Computed values

hydroxyl-covered (0001) face of alpha-Al₂O₃ bearing 15.3 bridged OH groups per square nanometre, C atom (in C8H8O2Ru; bonded to H, 2 C and Ru; C-C 1.41 to 1.45 Å, C-Ru 2.19 Å; one of 2 alike) of the adsorbed product of the step Ru(chd)(CO)3 → Ru(chd)(CO)2* + CO (chd = 1,3-cyclohexadiene), θ = 0.73 nm⁻²
functional: PBEsol ΔSCF on r2SCAN+rVV10 geometries
remark: not checked against measurements; the product may have lower forms
core-level C 1s binding-energy shift (relative to C bonded to H, 2 C and Ru in gaseous Ru(chd)(CO)3, 1.43, 1.51 and 2.22 Å from its heavy neighbours): -0.92 eV

aqueous-phase deprotonation reaction [InCl(H₂O)₅]²⁺ → [InCl(OH)(H₂O)₄]⁺ + H⁺
functional: DLPNO-CCSD(T)/CBS//B3LYP-D4 plus ωB97M-V/SMD solvation with no outer waters and a literature proton hydration energy
remark: the same calculation in ωB97M-V/SMD missed its lab check; the method's mean absolute error on like measurements is 4.4 log units
acid ionization constant (pK_a) at 25 °C: 1.9

Zr9Pt11 (space group I4/m), r2SCAN structure
functional: HSE06 hybrid DFT
Fermi velocity averaged over the Fermi surface: 3.46 ×10⁵ m/s

TiN(111), with a full layer of F in the places of the next N, surface N atom (bonded to 6 Ti; 2.3 Å below the surface's top heavy atom; one of 12 alike)
functional: r2SCAN ΔSCF on r2SCAN+rVV10 geometries
remark: its lab check passed, but had no case like this; an idealized termination
N 1s binding energy (referenced to the Fermi level, calibrated to one measured line): 397.65 eV
N 1s chemical shift referenced to the substrate's own N 1s line: 0.43 eV
ΔBE_initial(N 1s) vs. substrate peak: 0.31 eV
final-state contribution to the N 1s core-level shift relative to the substrate peak: 0.12 eV

w-Ga₀.₇₅Sc₀.₂₅N:In with In at 8.33% of cation sites, zero external stress, random alloy modelled by one Ga₃₂Sc₁₂In₄N₄₈ SQS, no domain walls
functional: r2SCAN meta-GGA
remark: the same calculation in r2SCAN+rVV10 missed its lab check
d33: 8.8 pm/V
d31: -3.6 pm/V
d15: -3.5 pm/V
effective piezoelectric coefficient d33,f of a clamped film along c: 5.59 pm/V

Mo substituting for one Al atom in the top layer of Al/Ni-terminated NiAl(110)
functional: rev-vdW-DF2
z(Mo) − z(top atoms of clean surface): 0.00 Å
Mo offset from the lattice site: 0.00 Å
Mo–Ni nearest-neighbour distance: 2.50 Å
Mo–Al nearest-neighbour distance: 2.85 Å
Bader charge of the molybdenum atom: 0.37 e
maximum displacement of the host atoms: 0.07 Å

La₂B₃Cl (space group P-6m2), relaxed using the r2SCAN functional
functional: PBEsol + Boltzmann transport with a constant mean free path
remark: not checked against measurements
relative resistivity change in a transverse magnetic field (orbital effect, averaged over three axes, B times mean free path of 100 T nm): 2.8 %
relative resistivity change in a transverse magnetic field (orbital effect, averaged over three axes, B times mean free path of 1000 T nm): 79 %
ordinary (orbital) longitudinal magnetoresistance averaged over three axes at a field–mean-free-path product of 100 T nm: 1.3 %
ordinary (orbital) longitudinal magnetoresistance averaged over three axes at a field–mean-free-path product of 1000 T nm: 26 %

Cu (space group Fm-3m), interstitial P, most stable site, P taken from PH3 with release of H2
functional: PBEsol on rescaled r2SCAN geometries
remark: not checked against measurements
energy of solution ΔE_sol (ZPE not included): 2.32 eV
ZPE-corrected solution energy (ZPE from r2SCAN): 2.16 eV

*CH₃C(C)CH₂ → *CH₃C(C)CH + *H on RuAl(100) (Al-terminated)
functional: harmonic transition-state theory on optB88-vdW//rev-vdW-DF2
remark: the same calculation in rev-vdW-DF2 missed its lab check on barriers
200 °C forward rate constant, log10(k/s⁻¹): 0.4
300 °C forward rate constant, log10(k/s⁻¹): 2.6
400 °C forward rate constant, log10(k/s⁻¹): 4.2
log10 kb (s⁻¹ per site, unit coverages) at 300 °C: 4.4

hcp Cs
functional: PBEsol + Boltzmann transport with electron-phonon scattering
a-axis phonon-limited resistivity at 295 K: 27.0 micro-ohm cm
ρc(295 K), phonon-limited: 25.5 micro-ohm cm
electron-phonon resistivity ρe-ph at 295 K (inverse of the orientationally averaged conductivity): 26.5 micro-ohm cm
carrier mean free path of the electrons at 295 K, as the ρλ product over the electron-phonon resistivity: 11.4 nm

H-terminated Si(100)-(2×1), one H per surface dimer atom, reaction HfCp(OMe)3 → Hf(C5H5)(OMe)2* + OMe* (opening one of the surface's Si-Si bonds; HfCp(OMe)3 = (cyclopentadienyl)trimethoxohafnium), supercell area of 1.18 nm²
functional: optB88-vdW//r2SCAN+rVV10
remark: not checked against measurements
E(adsorbed products) − E(separated reactants): 0.89 eV

hydrogen interstitial defect in a-Ga-Zn-O, Ga/Zn = 1/2, simulation cell of 156 atoms, sample ID 3
functional: r2SCAN + transition-state theory
remark: a learned potential made the glass; the activation energy is too high, to judge by measurements
log₁₀(D / cm² s⁻¹) in charge state +1 at 100 °C: -17.8
log₁₀(D / cm² s⁻¹) in charge state +1 at 200 °C: -14.2
log₁₀(D / cm² s⁻¹) in charge state +1 at 300 °C: -11.9
log₁₀(D / cm² s⁻¹) in charge state +1 at 400 °C: -10.3